DFT results

Crystal	Space group	Method	Computed band gap [eV]
Rb3Np3ZrS8	R-3m	HSE06	0.95
Th4AmO10	I4/mmm	HSE06	1.63